amorphous HfO2 film surface with an areal OH density of 6.7/nm², H2O adsorbed on a full inhibitor layer of methoxytrimethylsilane (bound by SiMe3(OMe) + H* → SiC3H9* + CH4O; 2.5 per nm²), 1.19 nm² of surface per supercell | r2SCAN+rVV10 (remark: one patch of a glass that a learned potential made) | nearest-neighbor distance from the molecule's O to surface Hf 2.38 Å | nearest-neighbor distance from the molecule's H to surface O 1.83 Å | Q_Bader(adsorbate) -0.01 e
alpha-Al2O3, carbon-for-oxygen substitution, charge -1, spin 1/2, about C2 symmetry, nucleus: Al with 5 O at 1.87 to 2.10 Å and 1 C at 1.96 Å, 1.96 Å from the atom with the most spin, mean of 2 alike | r2SCAN on HSE06 geometries (remark: the isotropic part lacks core polarization) | a_iso(²⁷Al) 52.7 MHz | ²⁷Al anisotropic hyperfine constant b (A∥ = a + 2b) 6.20 MHz